Calculated properties

Compound	Symmetry	Case	Functional	Remark	Result
cotunnite-type BaI$_{2}$	-	-	MACE-MPA-0 (machine-learned potential)	without LO-TO splitting	highest optical phonon frequency at Γ 105 cm⁻¹
Bi2Se2Te	-	sheet	HSE06@PBE	-	ionization energy 6.27 eV
Al$_{4}$PN$_{3}$	P$\bar{4}$3m	-	PET-OMat-S (machine-learned potential)	-	G$_{H}$ 82.12 GPa; VRH Young's modulus 209.3 GPa; single-crystal elastic constant C11 225.4 GPa; single-crystal elastic constant C12 119.3 GPa; single-crystal elastic constant C44 110.1 GPa; Poisson's ratio (Hill) 0.274
WC-type NbN	-	-	PET-OMAD-S (machine-learned potential)	-	relative energy (rocksalt phase = 0) -167.6 meV atom⁻¹